crystal  case  theory  remark  isotropic ¹H hyperfine coupling [MHz]  principal ¹H hyperfine value (smallest in size) [MHz]  principal ¹H hyperfine value (middle in size) [MHz]  principal ¹H hyperfine value (largest in size) [MHz]
amorphous InGaZnO4 cooled from the melt at 3 K/ps  H atom (neighbours Zn at 1.77 Å (which has 4 O), Ga at 2.09 Å (4 O); nearest O at 2.22 and 2.26 Å) with the most spin in its sphere at interstitial H (charge 0; as H on metal; nearest metals Zn at 1.8 Å, Ga at 2.1 Å, Ga at 2.4 Å, Ga at 2.6 Å and Ga at 3.3 Å)  r2SCAN  a learned potential made the glass; the structure isn't a minimum in HSE06; this form is never the stable one in HSE06  971  968  970  973